Compound	Symmetry	System	Functional	Result
AlCuTi₆	P6̄m2, no. 187	neutral Al-on-Ti antisite defect (site 1 of 2), 24-atom cell	v2-sregTM	mean density of states in a window of roughly ±0.4 eV centred on EF 1.250 states/eV per atom
(010) AlGaZn₂La surface	Imm2, no. 44	10.5 Å film	PBEsol	surface energy per unit area 1.35 J m⁻²